Calculated properties

gas-phase reaction La(C5Me5)3 → La(C5Me5)2 + C5Me5 | ωB97M(2)//PBE0-D3(BJ) (remark: not checked against measurements; the functionals disagree widely) | bond dissociation enthalpy (BDE) at 298 K 303.4 kJ/mol
the gas-phase reaction MgCp(CF3) → MgCp + CF3 | ωB97M-V//PBE0-D3(BJ) (remark: not checked against measurements) | bond dissociation enthalpy (BDE) at 298 K 304.7 kJ/mol | ΔG<sub>rxn</sub> at 298 K and 1 bar 262 kJ/mol | ΔG<sub>rxn</sub> at 500 K and 1 bar 231 kJ/mol | ΔG<sub>rxn</sub> at 700 K and 1 bar 200 kJ/mol
the gas-phase reaction Zr(allyl)(NMe2)3 → Zr(NMe2)3 + allyl | ωB97M-V//PBE0-D3(BJ) (remark: not checked against measurements) | bond dissociation enthalpy (BDE) at 298 K 275.2 kJ/mol | ΔG<sub>rxn</sub> at 298 K and 1 bar 223 kJ/mol | ΔG<sub>rxn</sub> at 500 K and 1 bar 187 kJ/mol | ΔG<sub>rxn</sub> at 700 K and 1 bar 152 kJ/mol
gas-phase reaction AsCl2(NiPr2) → AsCl2 + NiPr2 | CCSD(T)//PBE0-D3(BJ) (remark: not checked against measurements) | bond dissociation enthalpy (BDE) at 298 K 249.7 kJ/mol
the gas-phase reaction Zn(acac)2(NCMe) → Zn(acac)2 + MeCN, NCMe: acetonitrile, acac: acetylacetonato | CCSD(T)//PBE0-D3(BJ) (remark: not checked against measurements; a ligand is only loosely held) | bond dissociation enthalpy (BDE) at 298 K 23.3 kJ/mol
gas-phase reaction SbH2(vinyl) → SbH2 + vinyl | ωB97M(2)//PBE0-D3(BJ) (remark: not checked against measurements) | bond dissociation enthalpy (BDE) at 298 K 276.6 kJ/mol
the gas-phase reaction GaBr3(CO) → GaBr3 + CO | CCSD(T)//PBE0-D3(BJ) | bond dissociation enthalpy (BDE) at 298 K 23.1 kJ/mol
the gas-phase reaction AsMe2(OEt) → AsMe2 + OEt | r2SCAN-D4//PBE0-D3(BJ) (remark: not checked against measurements) | bond dissociation enthalpy (BDE) at 298 K 276.4 kJ/mol
gas-phase reaction WCl5(NMe2) → WCl4(NMe2) + Cl | r2SCAN-D4//PBE0-D3(BJ) | bond dissociation enthalpy (BDE) at 298 K 247.4 kJ/mol
gas-phase reaction SePhCl → SeCl + Ph | CCSD(T)//PBE0-D3(BJ) (remark: not checked against measurements) | bond dissociation enthalpy (BDE) at 298 K 306.8 kJ/mol
gas-phase reaction Ti(iPr)4 → Ti(iPr)3 + iPr | CCSD(T)//PBE0-D3(BJ) | bond dissociation enthalpy (BDE) at 298 K 253.2 kJ/mol
gas-phase reaction Ti(OH)4 → Ti(OH)3 + OH | r2SCAN-D4//PBE0-D3(BJ) (remark: not checked against measurements) | bond dissociation enthalpy (BDE) at 298 K 453.9 kJ/mol
gas-phase reaction Li(dmamp) → Li + dmamp, dmamp: 1-dimethylamino-2-methyl-2-propoxo | CCSD(T)//PBE0-D3(BJ) (remark: not checked against measurements; the program warned about an electronic state) | bond dissociation enthalpy (BDE) at 298 K 429.2 kJ/mol
gas-phase reaction Ba(iPrCp)2 → Ba(iPrCp) + iPrCp | r2SCAN-D4//PBE0-D3(BJ) (remark: not checked against measurements) | bond dissociation enthalpy (BDE) at 298 K 356.8 kJ/mol
gas-phase reaction Rh(CO)3(NO) → Rh(CO)3 + NO | PBE0-D3(BJ) (remark: not checked against measurements) | bond dissociation enthalpy (BDE) at 298 K 142.2 kJ/mol | molar reaction entropy Δ_rS_m at 298 K and 1 bar 173 J/(mol K)
the gas-phase reaction TiF4(NH3) → TiF4 + NH3 | PBE0-D3(BJ) (remark: not checked against measurements) | bond dissociation enthalpy (BDE) at 298 K 72.0 kJ/mol | molar reaction entropy Δ_rS_m at 298 K and 1 bar 128 J/(mol K)